Simulation summary

Formula & Space group & Case & Theory & Remark & Total magnetic moment per atom [Bohr magnetons per atom] \\
\hline
trigonal As4Cr3Ni & P-3m1, #164 & - & r2SCAN meta-GGA & - & 1.3 \\
orthorhombic BCoFe & Ima2, #46 & +0.8% biaxial strain in the (001) plane & DFT (PBEsol) & - & 1.0 \\
FeAlNAs & P3m1 & - & DFT (PBE) & not the ground state & 0.9 \\
RuRhCo2 & Cm & - & TPSS & - & 0.8 \\
tetragonal IrMn & P4/mmm, #123 & +2.4% biaxial strain in the (001) plane & DFT (PBEsol) & - & 0.0 \\
rhombohedral MoWZn12 & R-3m, #166 & -3% biaxial strain in the (0001) plane & PW91 & - & 0.0 \\
RbMg3NiF9 & P-6c2 & - & r2SCAN meta-GGA & - & 0.1 \\
Nb2TiVO8 & Cm & - & DFT-LDA & - & 0.2 \\